- Al₂SiO₅ (Pnnm): hybrid DFT (HSE06) theoretical smallest valence-to-conduction band gap at the same k-point 6.831 eV, median energy of optical excitations 15.27 eV [experimental value: band gap = 9.2 eV (andalusite, 300 K, normal-incidence specular reflectance)]